Calculated properties

- dissociation of gaseous GeH2(NH2)⁻ into GeH2⁻ and NH2: ωB97M-V//ωB97X-D3(BJ) (remark: not checked against measurements) reaction energy for dissociation at 0 K 2.87 eV